Computed values

compound & system & functional & remark & polar displacement of the metals along the metal-oxygen chain axis [Å] \\
\hline
an NbOI2-type monolayer of NbOI2 & at +2% strain along the halogen-bridged axis with the other axis held, relaxed from a polar start & PBEsol & the same calculation in r2SCAN+rVV10 missed its lab check & 0.032 \\